First-principles data

compound & symmetry & case & method & remark & surface energy γ [J/m²] \\
\hline
MnAl12 & Im-3 & (111) surface & DFT-r2SCAN & - & 1.2 \\
CaPtGe2 & Immm & (101) surface & DFT-r2SCAN & - & 1.0 \\
fcc strontium(110) surface & - & - & DFT-r2SCAN & - & 0.5 \\
PdCuZn3 & I4mm & (105) surface & DFT-r2SCAN & - & 1.3 \\
Nd5Si3C & P63/mcm & (20-21) surface & DFT-r2SCAN & perhaps lowered by a distortion & 0.9 \\
La4Ge2Bi & I-42d & (112) surface & r2SCAN+rVV10 & - & 1.1 \\
Fe$_{3}$MnTa$_{2}$(11$\bar{2}$0) surface & P6$_{3}$/mmc, hexagonal & - & DFT-r2SCAN & - & 2.8 \\
AlSc$_{3}$N$_{2}$(10$\bar{1}$0) surface & P6$_{3}$/mmc, hexagonal & - & DFT-r2SCAN & - & 1.4 \\